[an optimally tuned hybrid (PBE-based)] BaO (space group P6222): tuned short-range Hartree–Fock exchange fraction = 22.1 %, spread Ω of the Wannier function used in the optimal tuning = 1.84 Å²